| crystal | symmetry | functional | remark | heat of formation [eV/atom] |
|---|---|---|---|---|
| Fe2CoNi | Pmmm | SevenNet-0 (machine-learned potential) | - | 0.0 |
| Ta5NbC3N3 | Amm2 | DFT-LDA | doubtful: it includes the strain energy of another functional's geometry | -0.9 |
| Al2Ga2Te2SeS | P3m1 | r²SCAN+rVV10 | doubtful: it includes the strain energy of another functional's geometry | -0.5 |
| SiGeO4 | P6_3mc | revPBE+D3(BJ) | - | -2.0 |